## Co [P63/mmc], randomly placed interstitial H atoms, 12.0 per 100 host sites, ferromagnetic initial configuration
LDA on PBEsol geometries results
magnetic moment magnitude averaged over atoms: 1.31 μB
largest absolute magnetic moment on any atom: 1.56 μB

## Os2Al3 [I4/mmm], randomly placed Os atoms on Al sites, 10% of Al sites or 6.0 defects per 100 total sites, initial magnetic moments parallel
DFT (PBEsol) results
magnetic moment magnitude averaged over atoms: 0.02 μB
largest absolute magnetic moment on any atom: 1.12 μB

## FeSi2 (amorphous), melt-quenched, begun with parallel moments
DFT (PBEsol) results
remark: a learned potential made the glass
mean size of an atom's magnetic moment: 0.01 μB
largest size of an atom's magnetic moment: 0.41 μB